DFT results

formula & case & method & remark & forward activation energy [eV] & ETS − EFS [eV] & EFS − EIS [eV] \\
\hline
regular Si-N bond near the interface of nitrided SiO2 on Si(001) & 1.5 Å into the amorphous SiO2 from interface 1, total charge 0, reaction: Si-N + HCl → Si-Cl + H-N & HISS & one path at one site in one model; may include a change elsewhere in the stack; not checked against measurements & 3.02 & 2.62 & 0.40 \\
Si dangling bond backed by three C near the nitrided SiO2/4H-SiC interface on the polar faces & 0.7 Å into the 4H-SiC from interface 1, the Si face, (0001), of 4H-SiC against nitrided SiO2, total charge 0, reaction: Si-H → H in one of that atom's back bonds & HSE06 & one path at one site in one model; this method missed its lab check & 3.37 & 0.15 & 3.22 \\